- CaO6Sc2Ti [R3, no. 146]: r2SCAN lowest Γ-point phonon frequency excluding acoustic modes (imaginary reported as negative) 166.1 cm^-1, ε_∞ (isotropic average) 4.494, directionally averaged long-wavelength refractive index 2.120, linear birefringence (e-ray index minus o-ray index) -0.075
- B2 AlRu, [001], [110] shear strain component = +1.5%: PBEsol lowest Γ-point phonon frequency excluding acoustic modes (imaginary reported as negative) 312.6 cm^-1